According to r2SCAN+rVV10, the reaction P=O + HCl → P(Cl)-OH of one molecule with one P=O bond in borophosphosilicate glass with three B and two P to 14 Si (modelled as Si28B6P4O75) (at one 1.45 Å bond picked for a low transition state and for a low product, with the attacked P bonded to 4 O, and the double bond's O to 1 P) (remark: the glass is a bond-switching model) has a calculated Γ-point band gap of the cell before the molecule is introduced of 5.77 eV, a calculated cell bandgap at the Γ point with the molecule adjacent, prior to reaction of 5.62 eV, a calculated zone-centre energy gap of the cell at the reaction's saddle point of 4.84 eV and a calculated zone-center band gap of the reacted supercell of 5.29 eV. At the PBE0-D3(BJ) on r2SCAN+rVV10 geometries level, the reaction Ge-S + H2 → Ge-H + H-S of one molecule with one Ge-S bond in vitreous GeS2 (one scissile bond of 2.25 Å selected for a low-lying transition state, with 4 S around the target Ge and 2 Ge around the leaving S, whose other bond is at 104° to it) (remark: a learned potential made the glass; the molecule is no longer intact at the start) shows a calculated cell bandgap at the Γ point with the molecule adjacent, prior to reaction of 2.63 eV.